Computed values

| compound | space group | functional | vibrational free energy F_vib at T = 50 K [meV/atom] | vibrational free energy F_vib at T = 100 K [meV/atom] | vibrational free energy F_vib at T = 200 K [meV/atom] | vibrational free energy F_vib at T = 298 K [meV/atom] | vibrational free energy F_vib at T = 600 K [meV/atom] | vibrational free energy F_vib at T = 1000 K [meV/atom] |
|---|---|---|---|---|---|---|---|---|
| O6 Se2 Zr1 | P2_1/c, monoclinic | r²SCAN | 67 | 64 | 51 | 31 | -66 | -250 |